Computed values

Task: estimate the HSEsol result for Sr2Pd2Ga [Fdd2].
Answer: electronic DOS in a window of about ±0.4 eV centered on the Fermi energy 0.414 states/eV per atom

Q: What does DFT-PBEsol give for LuLa₃O [Pm3̄m]?
A: The electronic DOS in a window of about ±0.4 eV centered on the Fermi energy is 0.925 states/eV per atom.

Task: estimate the DFT-r2SCAN result for AgAu [Pmma] (3/3 superlattice) (remark: doubtful: the k-mesh, or the interpolation on it, may be too coarse).
Answer: electronic DOS in a window of about ±0.4 eV centered on the Fermi energy 0.256 states/eV per atom

Q: What does HISS give for Pd₃Pt₃Cu₄ [P2/c] (2/2 superlattice)?
A: The electronic DOS in a window of about ±0.4 eV centered on the Fermi energy is 0.498 states/eV per atom.

Task: estimate the DFT-r2SCAN result for CoPdPt6Si2Ge2 [P1] (2 + 2 superlattice).
Answer: electronic DOS in a window of about ±0.4 eV centered on the Fermi energy 0.311 states/eV per atom

Task: estimate the AM05 result for Cu₃FeSe₄ [P4̄3m].
Answer: electronic DOS in a window of about ±0.4 eV centered on the Fermi energy 0.448 states/eV per atom, DOS spin polarization near E_F 61.70 % and max. atomic spin moment m_s 2.618 μB

Q: What does vdW-DF3-opt1 give for Sr₂Pd₄ZnGe₃ [P4̄m2]?
A: The electronic DOS in a window of about ±0.4 eV centered on the Fermi energy is 0.521 states/eV per atom.

Task: estimate the mBEEF result for AgPtCu2 [P2/c] (4 + 4 superlattice).
Answer: electronic DOS in a window of about ±0.4 eV centered on the Fermi energy 0.342 states/eV per atom

Task: estimate the r²SCAN+SOC result for CaYSeS [P4mm] (2/2 superlattice).
Answer: electronic DOS in a window of about ±0.4 eV centered on the Fermi energy 0.288 states/eV per atom

Task: estimate the DFT-PBEsol result for monoclinic BaBiO₃ [C2/m].
Answer: electronic DOS in a window of about ±0.4 eV centered on the Fermi energy 0.085 states/eV per atom

Task: estimate the DFT-r2SCAN result for Pd5Ru [Cmmm].
Answer: electronic DOS in a window of about ±0.4 eV centered on the Fermi energy 1.486 states/eV per atom

Q: What does DFT (LDA) give for LaPd₂SbAs [P4/nmm]?
A: The electronic DOS in a window of about ±0.4 eV centered on the Fermi energy is 0.386 states/eV per atom.